{"formula": "HO2⁻-mediated Si–H bond oxidation of the Si model cluster SiH(SiH3)2–H in water", "case": "no further explicit waters, etchant at 1 mol/L", "xc": "DLPNO-CCSD(T)/CBS//B3LYP-D4 plus ωB97M-V/SMD solvation", "remark": "this method missed its lab check; with so few waters the separated reactants lie too high, so the etchant seems too reactive", "ΔG of the reactant complex vs. separated reactants (25 °C) [kJ/mol]": 24.8, "product-complex free energy at 25 °C, referenced to the free reactants [kJ/mol]": -436.7}
{"formula": "neutral hydrolysis of the Si–C bond of the SiC or SiCO model cluster Si(CH2SiH3)2(OH)-CH2SiH3 in water", "case": "3 further explicit waters, in pure water, direct path with no adduct", "xc": "LC-ωPBE-D3(BJ)/SMD//B3LYP-D4", "remark": "this method missed its lab check", "ΔG of the reactant complex vs. separated reactants (25 °C) [kJ/mol]": 11.8, "Gibbs energy of the transition state relative to the separated reactants (Si-O forms, Si-C breaks and H transfer, 25 °C) [kJ/mol]": 192.1, "product-complex free energy at 25 °C, referenced to the free reactants [kJ/mol]": -67.8}
{"formula": "aqueous silicon–silicon bond oxidation in the SiH(SiH3)2–SiH3 cluster model of Si with peracetic acid as the oxidizer", "case": "3 further explicit waters, etchant at 1 mol/L, one-step oxidation", "xc": "PBE0-D3(BJ)/SMD//B3LYP-D4", "remark": "this method missed its lab check", "ΔG of the reactant complex vs. separated reactants (25 °C) [kJ/mol]": 19.3, "Gibbs energy of the transition state relative to the separated reactants (2 Si-O bonds form, Si-Si breaks, O-O breaks and 2 H transfers, 25 °C) [kJ/mol]": 95.0, "product-complex free energy at 25 °C, referenced to the free reactants [kJ/mol]": -429.5}
{"formula": "acidic Si–O hydrolysis (cluster: Si(OH)3-OSiH3, model for: SiO2, etchant: aq. H3O⁺)", "case": "3 further explicit waters, etchant at 1 mol/L, associative path", "xc": "ωB97M-V/SMD//B3LYP-D4", "remark": "this method missed its lab check; probably too high, as the hydronium must stay beside the bond", "ΔG of the reactant complex vs. separated reactants (25 °C) [kJ/mol]": 27.3, "Gibbs free energy of the first transition state (Si-O bond formation and H transfer) relative to the separated reactants at 25 °C [kJ/mol]": 83.7, "ΔG(INT) vs. separated reactants (adduct, 25 °C) [kJ/mol]": 81.9, "G(TS2) − G(separated reactants) for Si–O bond breaking with H transfer at 25 °C [kJ/mol]": 85.4, "product-complex free energy at 25 °C, referenced to the free reactants [kJ/mol]": 48.1}
{"formula": "the aqueous cleavage of the Si-O bond of SiF3-OSiH3 (a cluster model of SiO2) by OH⁻ with N(CH3)4⁺", "case": "3 further explicit waters, etchant at 1 mol/L, its parts already together, associative path", "xc": "ωB97M-V/SMD//B3LYP-D4", "remark": "this method missed its lab check", "ΔG of the reactant complex vs. separated reactants (25 °C) [kJ/mol]": 30.2, "free energy of intermediate 1 (adduct) at 25 °C with respect to the separated reactants [kJ/mol]": -84.5, "ΔG‡(TS2) with respect to the separated reactants for Si–O bond formation at 25 °C [kJ/mol]": -50.6, "ΔG(IM2) relative to isolated reactants (adduct, T = 25 °C) [kJ/mol]": -58.7, "G_rel of the 3rd TS (2 H transfers, T = 25 °C, separated reactants as reference) [kJ/mol]": -12.7, "G(INT3, adduct) − G(separated reactants) at 25 °C [kJ/mol]": -35.7}
{"formula": "F⁻-induced Sn–O bond scission in the SnO2 model cluster Sn(OH)3-OSn(OH)3 in water", "case": "3 further explicit waters, etchant at 1 mol/L, a path on which the metal first binds the new group", "xc": "PBE0-D3(BJ)/SMD//B3LYP-D4", "remark": "this method missed its lab check; includes the metal's uptake of water; the metal may hold too few waters; forms with a further bridge, which can be much lower, were left out", "ΔG of the reactant complex vs. separated reactants (25 °C) [kJ/mol]": -52.9, "G(TS1) − ΣG(isolated reactants) at 25 °C (Sn–F bond formation and 2 H transfers) [kJ/mol]": -17.2, "Gibbs free energy of the intermediate (bond intact, new non-water ligand on the metal) relative to the separated reactants at 25 °C [kJ/mol]": -38.5, "ΔG‡(TS2) with respect to the separated reactants for Sn–O bond scission at 25 °C [kJ/mol]": -35.0, "product-complex free energy at 25 °C, referenced to the free reactants [kJ/mol]": -60.9}
{"formula": "HF-induced Si–H bond breaking in the SiGe model cluster SiH(GeH3)F–H in water", "case": "3 further explicit waters, etchant at 1 mol/L, associative path", "xc": "ωB97M-V/C-PCM//B3LYP-D4", "remark": "this method missed its lab check", "ΔG of the reactant complex vs. separated reactants (25 °C) [kJ/mol]": 28.2, "ΔG_TS1 relative to the sum of the isolated reactants (Si–F bond making, T = 25 °C) [kJ/mol]": 43.3, "ΔG(INT) vs. separated reactants (adduct, 25 °C) [kJ/mol]": 41.2, "G(TS2) − G(separated reactants) for the Si–H bond-breaking and H-transfer step at 25 °C [kJ/mol]": 71.5, "product-complex free energy at 25 °C, referenced to the free reactants [kJ/mol]": -67.3}
{"formula": "Si etch reaction in which HO2⁻(aq) cleaves the Si-Si bond of the model cluster Si(SiH3)F2-SiH3 and retains its own O-O bond", "case": "3 further explicit waters, etchant at 1 mol/L, associative path", "xc": "PBE0-D3(BJ)/SMD//B3LYP-D4", "remark": "this method missed its lab check", "ΔG of the reactant complex vs. separated reactants (25 °C) [kJ/mol]": 26.0, "ΔG(INT) vs. separated reactants (adduct, 25 °C) [kJ/mol]": -42.5, "Gibbs energy of the second transition state relative to the separated reactants (Si-O forms, Si-Si breaks and H transfer, 25 °C) [kJ/mol]": 17.5, "product-complex free energy at 25 °C, referenced to the free reactants [kJ/mol]": -127.6}
{"formula": "Ga-As bond breaking by OH⁻(aq) in GaAs modeled as a Ga(OH)2(H2O)-AsH2 cluster", "case": "6 further explicit waters, etchant at 1 mol/L, hydrolysis", "xc": "ωB97M-V/SMD//B3LYP-D4", "remark": "this method missed its lab check; includes the metal's uptake of water; the metal may hold too few waters", "ΔG of the reactant complex vs. separated reactants (25 °C) [kJ/mol]": -54.8, "Gibbs energy of the intermediate relative to the separated reactants (with the bond broken and no new group other than water on the metal, 25 °C) [kJ/mol]": 19.9, "ΔG of TS2 vs. separated reactants (H transfer, 25 °C) [kJ/mol]": 21.4, "product-complex free energy at 25 °C, referenced to the free reactants [kJ/mol]": -51.4}
{"formula": "the aqueous cleavage of the Zr-O bond of ZrF3-OZr(OH)3 (a cluster model of ZrO2) by HF", "case": "3 further explicit waters, etchant at 1 mol/L, a path on which the metal first binds the new group", "xc": "ωB97M-V/C-PCM//B3LYP-D4", "remark": "this method missed its lab check; includes the metal's uptake of water; the metal may hold too few waters; forms with a further bridge, which can be much lower, were left out", "ΔG of the reactant complex vs. separated reactants (25 °C) [kJ/mol]": -113.4, "Gibbs free energy of the first transition state (Zr-F bond formation and H transfer) relative to the separated reactants at 25 °C [kJ/mol]": -95.0, "Gibbs free energy of the intermediate (bond intact, new non-water ligand on the metal) relative to the separated reactants at 25 °C [kJ/mol]": -193.5, "ΔG‡(TS2) with respect to the separated reactants for Zr–O bond scission at 25 °C [kJ/mol]": -129.5, "product-complex free energy at 25 °C, referenced to the free reactants [kJ/mol]": -126.8}
{"formula": "H3O⁺-assisted In–P bond oxidation by H2O2 in aqueous solution for the In(OH)2(H2O)-PH2 cluster model of InP", "case": "3 further explicit waters, etchant at 1 mol/L, its parts already together, multistep oxidation", "xc": "r²SCAN-D4/SMD//B3LYP-D4", "remark": "this method missed its lab check; includes the metal's uptake of water; the metal may hold too few waters", "ΔG of the reactant complex vs. separated reactants (25 °C) [kJ/mol]": -57.8, "Gibbs energy of the first transition state relative to the separated reactants (P-O forms, O-O breaks and 2 H transfers, 25 °C) [kJ/mol]": -3.7, "Gibbs energy of the first intermediate relative to the separated reactants (with the bond whole and no new group other than water on the metal after the oxidant has split, 25 °C) [kJ/mol]": -362.9, "Gibbs energy of the second intermediate relative to the separated reactants (with the bond whole and a new group other than water on the metal after the oxidant has split, 25 °C) [kJ/mol]": -364.8, "Gibbs free energy of TS3 (In-O bond formation) relative to the separated reactants at 25 °C [kJ/mol]": -346.1, "Gibbs energy of the third intermediate relative to the separated reactants (with the bond whole and a new group other than water on the metal after the oxidant has split, 25 °C) [kJ/mol]": -365.1}
{"formula": "splitting in aqueous solution, by the F⁻ anion with the NH4⁺ cation, of the Si–N bond in the Si(NH2)3-N(SiH3)2 cluster used to model silicon nitride", "case": "3 further explicit waters, etchant at 1 mol/L, its parts already together, associative path", "xc": "PBE0-D3(BJ)/SMD//B3LYP-D4", "remark": "this method missed its lab check", "ΔG of the reactant complex vs. separated reactants (25 °C) [kJ/mol]": 13.1, "Gibbs free energy of the first transition state (Si-O bond formation and H transfer) relative to the separated reactants at 25 °C [kJ/mol]": 54.7, "free energy of intermediate 1 (adduct) at 25 °C with respect to the separated reactants [kJ/mol]": 5.0, "ΔG of TS2 vs. separated reactants (H transfer, 25 °C) [kJ/mol]": 10.6, "ΔG(IM2) relative to isolated reactants (adduct, T = 25 °C) [kJ/mol]": -18.4, "Gibbs free energy of TS3 (Si-F bond formation) relative to the separated reactants at 25 °C [kJ/mol]": 26.8}
{"formula": "aqueous cleavage of the Si-O bond of SiF3-OAs(OH)2 (a cluster model of arsenic-doped oxide) by acid hydrolysis with H3O⁺", "case": "3 further explicit waters, etchant at 1 mol/L, associative path", "xc": "LC-ωPBE-D3(BJ)/SMD//B3LYP-D4", "remark": "this method missed its lab check; probably too high, as the hydronium must stay beside the bond", "ΔG of the reactant complex vs. separated reactants (25 °C) [kJ/mol]": 37.6, "ΔG_TS1 relative to the sum of the isolated reactants (Si–O bond making, T = 25 °C) [kJ/mol]": 51.8, "free energy of intermediate 1 (adduct) at 25 °C with respect to the separated reactants [kJ/mol]": 40.5, "ΔG of TS2 vs. separated reactants (H transfer, 25 °C) [kJ/mol]": 56.1, "ΔG(IM2) relative to isolated reactants (adduct, T = 25 °C) [kJ/mol]": 51.0, "G(INT3, adduct) − G(separated reactants) at 25 °C [kJ/mol]": 43.5}
{"formula": "Ti-O bond breaking by HF2⁻(aq) in TiO2 modeled as a Ti(OH)2F-OTi(OH)3 cluster", "case": "3 further explicit waters, etchant at 1 mol/L, a path on which the metal first binds the new group", "xc": "ωB97M-V/C-PCM//B3LYP-D4", "remark": "this method missed its lab check; includes the metal's uptake of water; the metal may hold too few waters; forms with a further bridge, which can be much lower, were left out", "ΔG of the reactant complex vs. separated reactants (25 °C) [kJ/mol]": 15.0, "Gibbs free energy of the first transition state (Ti-F bond formation and H transfer) relative to the separated reactants at 25 °C [kJ/mol]": 4.7, "Gibbs free energy of the first intermediate (bond intact, new non-water ligand on the metal) relative to the separated reactants at 25 °C [kJ/mol]": -45.4, "ΔG‡(TS2) with respect to the separated reactants for Ti–F bond formation at 25 °C [kJ/mol]": -22.2, "free energy of intermediate 2, with the bond unbroken and a new non-aqua ligand on the metal centre, relative to the isolated reactants at 25 °C [kJ/mol]": -78.1, "G(TS3, Ti-O breaking) − ΣG(isolated reactants) at 25 °C [kJ/mol]": -17.4}
{"formula": "aqueous cleavage of the Si-C bond of Si(OH)3-CH2NH2 (a cluster model of a low-k film, as made or after a plasma) by F⁻", "case": "3 further explicit waters, etchant at 1 mol/L, associative path", "xc": "LC-ωPBE-D3(BJ)/SMD//B3LYP-D4", "remark": "this method missed its lab check", "ΔG of the reactant complex vs. separated reactants (25 °C) [kJ/mol]": 17.6, "ΔG_TS1 relative to the sum of the isolated reactants (Si–F bond making, T = 25 °C) [kJ/mol]": 72.1, "ΔG(INT) vs. separated reactants (adduct, 25 °C) [kJ/mol]": 55.5, "free energy of the second transition state (Si–C bond breaking and hydrogen transfer) relative to the isolated reactants at 25 °C [kJ/mol]": 126.7, "product-complex free energy at 25 °C, referenced to the free reactants [kJ/mol]": -74.4}
{"formula": "breaking of the Si-N bond by OH⁻(aq) in SiN_x modeled as the cluster Si(NHSiH3)2(NH2)-NH2", "case": "3 further explicit waters, etchant at 1 mol/L, associative path", "xc": "LC-ωPBE-D3(BJ)/SMD//B3LYP-D4", "remark": "this method missed its lab check", "ΔG of the reactant complex vs. separated reactants (25 °C) [kJ/mol]": 31.8, "ΔG_TS1 relative to the sum of the isolated reactants (Si–O bond making, T = 25 °C) [kJ/mol]": 64.1, "free energy of intermediate 1 (adduct) at 25 °C with respect to the separated reactants [kJ/mol]": 45.9, "ΔG(IM2) relative to isolated reactants (adduct, T = 25 °C) [kJ/mol]": 18.5, "product-complex free energy at 25 °C, referenced to the free reactants [kJ/mol]": -34.8}